Simulation summary

RbC2O2 [C2/m], on the lattice of CsC2O2
functional: HSE
calculated VBM–CBM gap: 4.26 eV

RbLa2TlSe4 [P-6m2, No. 187]
functional: PET-MAD-S 1.6 (machine-learned potential)
bulk modulus B_0: 32 GPa